Simulation summary

We ran DFT (LDA) on a neutral vacancy on the P sublattice (next to 6 Ir and 3 Mg) in MgIrP [P31m] (27-atom cell) and found that its N(E) within ~0.4 eV of E$_F$ is 0.266 states/eV per atom. We ran DFT-PBEsol on Ti$_2$Mn$_3$Te$_4$ [Cm] (remark: doubtful) and found that its N(E) within ~0.4 eV of E$_F$ is 0.748 states/eV per atom, its spin polarisation near the Fermi level is -2.35 %, its maximum local spin moment is 2.949 μ_B and its mixing energy relative to Ti$_5$Te$_4$ and Mn$_5$Te$_4$ in the I4/m structure is -0.427 meV per atom. We ran SCAN+rVV10 on neutral Sc on the Pd site in Sc$_2$Pd$_2$Sn [R-3m] (35-atom cell) and found that its N(E) within ~0.4 eV of E$_F$ is 0.450 states/eV per atom. We ran DFT-PBEsol on a neutral vacancy on the O sublattice (site 2 of 2) in Sr$_3$RuO$_6$ [R-3] (40-atom cell) and found that its N(E) within ~0.4 eV of E$_F$ is 0.349 states/eV per atom, its spin polarisation near the Fermi level is 91.15 %, its total spin magnetic moment of the cell is 10 μ_B and its maximum local spin moment is 1.388 μ_B. We ran MS0 on MgZr$_4$N$_5$ [I4/m] and found that its N(E) within ~0.4 eV of E$_F$ is 0.213 states/eV per atom. When a neutral native Cu interstitial in CuGa$_4$Al [I4/mcm] (24-atom cell) is calculated with DFT-PBEsol, the N(E) within ~0.4 eV of E$_F$ is 0.323 states/eV per atom. We ran DFT-HSE06 on the neutral zirconium vacancy (V_Zr) (site 2 of 2) in InZr4SiC2 [P-6m2] (32-atom cell) and found that its N(E) within ~0.4 eV of E$_F$ is 0.324 states/eV per atom. When Hf3Zr3Al2C2 [Cm] is calculated with r2SCAN+SOC, the N(E) within ~0.4 eV of E$_F$ is 0.576 states/eV per atom. We ran WC on orthorhombic TiAlO3 [#62] and found that its N(E) within ~0.4 eV of E$_F$ is 0.428 states/eV per atom, its spin polarisation near the Fermi level is 97.66 % and its maximum local spin moment is 0.914 μ_B. When a Si-for-Ga substitution (next to 4 As) in InGa$_2$NAs$_2$ [Imm2] (25% Si) is calculated with DFT-r2SCAN, the N(E) within ~0.4 eV of E$_F$ is 0.175 states/eV per atom. When a W-for-Sn substitution (10-fold site) in Pt$_2$Sn$_3$ [P6$_3$/mmc] (16.7% W) is calculated with mBEEF, the N(E) within ~0.4 eV of E$_F$ is 0.452 states/eV per atom. We ran r2SCAN+rVV10 on MnCoPd$_6$ [P4/mmm] and found that its N(E) within ~0.4 eV of E$_F$ is 0.774 states/eV per atom, its spin polarisation near the Fermi level is -33.36 % and its maximum local spin moment is 4.224 μ_B. We ran DFT-PBEsol on a Cd-for-As substitution in enargite Cu$_3$AsS$_4$ (1 in 4) and found that its N(E) within ~0.4 eV of E$_F$ is 0.420 states/eV per atom. When Ru$_4$CoAu$_4$ [I4/mmm] is calculated with DFT-PBEsol, the N(E) within ~0.4 eV of E$_F$ is 1.184 states/eV per atom, the spin polarisation near the Fermi level is -20.30 %, the maximum local spin moment is 1.940 μ_B and the mixing energy relative to Ru$_4$Au$_5$ and Ru$_4$Co$_5$ in the I4/mmm structure is 69.55 meV per atom. When a neutral vacancy on the Cu sublattice (next to 3 Ag and 9 Cu) in CoAgCu$_3$ [R3m] (35-atom cell) is calculated with DFT-r2SCAN, the N(E) within ~0.4 eV of E$_F$ is 0.412 states/eV per atom, the spin polarisation near the Fermi level is -33.67 %, the total spin magnetic moment of the cell is 13.08 μ_B and the maximum local spin moment is 2.001 μ_B. When Ti$_2$Rh$_8$ZnIn$_3$Ga$_2$ [I4/mmm] is calculated with DFT-PBEsol, the N(E) within ~0.4 eV of E$_F$ is 0.455 states/eV per atom and the mixing energy relative to TiRh$_4$Zn$_2$Ga and TiRh$_4$In$_2$Ga in the P4/mmm structure is -4.480 meV per atom.